{"formula": "α-cristobalite SiO2(101) with 4.9 single silanols per nm²", "case": "band of the symmetric C-H stretch of CH3 bonded to N (6 modes per cell) at the reacting site after the step B-O-H* + Hf(NMe2)4 → B-O-Hf(NMe2)3* + HNMe2 (earlier: BCl3 binds at O-H and loses Cl as HCl, then H2O replaces the grafted group's Cl with OH, releasing HCl (twice)), 1.6 nm² cell", "xc": "r²SCAN+rVV10", "remark": "such values missed their lab check in r2SCAN+rVV10; the product may have lower forms", "intensity-weighted ⟨ν̃_harm⟩ [cm⁻¹]": 2939, "ν_anh (Morse estimate) [cm⁻¹]": 2810, "harmonic frequency with H replaced by D [cm⁻¹]": 2112}
{"formula": "Ga2O3 in the amorphous phase", "case": "Ga atom (with a share of the trapped electrons; neighbours O at 1.85, 1.90 and 1.93 Å; nearest metal Ga at 2.47 Å; 3.62 Å from the defect) at interstitial H (charge -1; as a hydroxyl; nearest metals Ga at 2.4 Å, Ga at 2.4 Å, Ga at 2.6 Å, Ga at 2.6 Å and Ga at 2.6 Å)", "xc": "HSE06 ΔSCF on r²SCAN geometries", "remark": "not checked against measurements; a learned potential made the glass; metals trap two of the electrons; includes a lasting rearrangement of the glass; without the cell's charged background, about 0.2 eV higher per unit of positive charge", "Ga 2p core-level shift (CLS) from the mean Ga binding energy in the pristine film [eV]": -0.87}